compound  system  theory  remark  ²H quadrupole coupling constant C_Q [MHz]  quadrupolar asymmetry parameter η_Q
amorphous InGaZnO4 of low density (5.24 g/cm³)  H atom (neighbours Ga at 1.62 Å (which has 3 O), Zn at 1.73 Å (3 O); nearest O at 2.69 and 2.69 Å) at an O vacancy holding one H (charge +1; as H on metal; the missing O was bonded to 1 In, 1 Ga and 1 Zn; nearest metals Ga at 1.6 Å, Zn at 2.1 Å, In at 2.5 Å, Zn at 3.0 Å and In at 3.6 Å)  LAK on r²SCAN geometries  such values missed their lab check, which had only other elements; a learned potential made the glass  0.086  0.23